{"compound": "ZnBe2S3", "space_group": "I-4m2", "method": "r²SCAN+rVV10", "density [g cm⁻³]": 3.12, "decomposition energy ΔE_d (compound minus competing phases) [meV/atom]": 29, "E_coh [eV/atom]": 4.23}
{"compound": "CsMnIrH6", "space_group": "P212121", "method": "DFT-r2SCAN", "density [g cm⁻³]": 5.93, "decomposition energy ΔE_d (compound minus competing phases) [meV/atom]": -13, "E_coh [eV/atom]": 3.07}
{"compound": "Fe2PdS4", "space_group": "P2/c", "method": "r²SCAN+rVV10", "density [g cm⁻³]": 3.94, "decomposition energy ΔE_d (compound minus competing phases) [meV/atom]": 116, "E_coh [eV/atom]": 4.22, "Fermi-level density of states [per eV per atom]": 0.17}
{"compound": "Ga2HfO3", "space_group": "I4/mmm", "method": "DFT-r2SCAN", "density [g cm⁻³]": 8.29, "decomposition energy ΔE_d (compound minus competing phases) [meV/atom]": 306, "E_coh [eV/atom]": 5.61, "Fermi-level density of states [per eV per atom]": 0.11}
{"compound": "La2TiAu4O2", "space_group": "I4/mmm", "method": "DFT-r2SCAN", "density [g cm⁻³]": 11.75, "decomposition energy ΔE_d (compound minus competing phases) [meV/atom]": 72, "E_coh [eV/atom]": 5.26, "Fermi-level density of states [per eV per atom]": 0.44}
{"compound": "Cu4ZrTi2O8", "space_group": "P2/m", "method": "DFT-r2SCAN", "density [g cm⁻³]": 4.99, "decomposition energy ΔE_d (compound minus competing phases) [meV/atom]": 99, "E_coh [eV/atom]": 5.74}
{"compound": "NaBaCd2GeBi", "space_group": "P21/m", "method": "r²SCAN+rVV10", "density [g cm⁻³]": 6.68, "decomposition energy ΔE_d (compound minus competing phases) [meV/atom]": 28, "E_coh [eV/atom]": 2.60, "Fermi-level density of states [per eV per atom]": 0.03}
{"compound": "CoSnF4", "space_group": "P21/c", "method": "r²SCAN+U+rVV10", "density [g cm⁻³]": 5.10, "decomposition energy ΔE_d (compound minus competing phases) [meV/atom]": 6}